Computed values

| Crystal | Symmetry | Case | Theory | Remark | Substitution energy [eV] |
|---|---|---|---|---|---|
| Be2Cd2Zn3S7 | Cm | Cu substituting for Cd (site 2 of 2), 1 in 6 | vdW-DF2 | doubtful: it includes the strain energy of another functional's geometry | 1.15 |
| mitrofanovite Pt₃Te₄ | - | substitutional Fe on the Pt site (Fe_Pt) (next to 3 Pt and 3 Te), 1 out of 12 | MACE-MPA-0 (machine-learned potential) | - | 1.42 |
| titanium disilicide | P3₂12 | substitutional Sn on the Ti site (Sn_Ti), 1 out of 9 | DFT-PBEsol | - | 3.99 |
| Mo₂KO₂Cl₇ | C2/c | substitutional Se on the Cl site (Se_Cl) (site 4 of 4), 1 out of 14 | WC | doubtful: it includes the strain energy of another functional's geometry | 1.66 |
| HgCd₂MgS₄ | Pm | substitutional Ag on the Mg site (Ag_Mg), 1 out of 4 | DFT-r2SCAN | - | 4.02 |
| CrB-type niobium monoboride | - | substitutional Mg on the Nb site (Mg_Nb), 1 out of 14 | DFT-PBEsol | - | 2.58 |
| Sn4Ge4S3Se5 | Pm | Cl substituting for Se (site 4 of 5), 1 in 10 | DFT (LDA) | doubtful: it includes the strain energy of another functional's geometry | -0.24 |
| In4AlAs5 | I-4 | Ga substituting for In, 1 in 16 | PET-OMat-S (machine-learned potential) | - | -0.11 |